DFT results

[TASK] Cs2KRbMg2Cd2Sb4 (space group Fmm2), -1.2% uniaxial strain along [100]: electron effective mass = 0.23 mₑ
[PBEsol] enargite-type Cu3PSe4, -3% biaxial strain in the (001) plane, other dimensions held (remark: doubtful: the gap is so narrow that the bands may be inverted): electron effective mass = 0.06 mₑ
[OFR2] Ag2HfSSe2 (space group C2/m) (remark: doubtful): electron effective mass = 0.49 mₑ
[r2SCAN] Cd1 S6 Zn5 (space group R3), +3% uniaxial strain along [11-20]: electron effective mass = 0.19 mₑ
[PBEsol] H2 K1 O6 Rb1 S2 (space group P1), -3% uniaxial strain along [001]: electron effective mass = 1.30 mₑ
[r2SCAN] Pb3 Se1 Sn2 Te4 (space group Imm2): electron effective mass = 0.15 mₑ
[HLE17] Au1 La1 O2 (space group Pnnm) (remark: doubtful): electron effective mass = 8.53 mₑ
[PBEsol] Li2Ti7Nb6O30 (space group P3), -3% uniaxial strain along [1-100] (remark: doubtful: the cell isn't fully relaxed): electron effective mass = 2.47 mₑ
[PBEsol] K2BrI (space group P4/mmm): electron effective mass = 0.35 mₑ
[PBEsol] Mg4Ta2O9 (space group P321) (remark: doubtful): electron effective mass = 1.74 mₑ
[HSE12] LiAgC2 (space group P-6m2), +3% biaxial strain in the (0001) plane: electron effective mass = 0.37 mₑ
[rVV10] C50H56F4N4S2 (space group P-1): electron effective mass = 1.92 mₑ
[HSE06] BeMg3S4 (space group I-42m): electron effective mass = 0.42 mₑ
[optPBE-vdW] Cs4 Pd2 Se1 Te3 (space group C2/m), Cm order with 0% unlike pairs: electron effective mass = 0.71 mₑ
[PBEsol+D3(BJ)] Hg1 N6 (space group P21/c) (remark: doubtful): electron effective mass = 6.02 mₑ
[HISS] Li1 Lu1 Rh1 Sb1 (space group F-43m): electron effective mass = 0.28 mₑ